Calculated properties

When MnS₂ in Pnnm (+1.5% strain applied along the [100] axis) is calculated with DFT-r2SCAN, the maximum atom-resolved spin moment is 1.484 μB. Experiment gives unstrained MnS2 (pyrite, Pa-3) an ordered moment of 5 μB (for Mn).

When FeCo₃B₂ in Fmm2 is calculated with DFT (LDA), the net spin moment is 0.80 μB per atom.

We ran DFT-PBE on HfWS₅ in Pmn2₁ (2.5 GPa) and found that its a-axis lattice constant is 4.615 angstrom, its unit-cell edge length b is 4.843 angstrom, its lattice constant c is 15.95 angstrom, its volumetric mass density is 4.869 g cm⁻³, its mean nearest-neighbour (NN) spacing is 2.309 angstrom and its mean distance between the S site and its first-shell neighbors is 2.389 angstrom.

When Cd₂AsCl in P3m1 is calculated with PBEsol0, the calculated band-gap energy is 0.61 eV.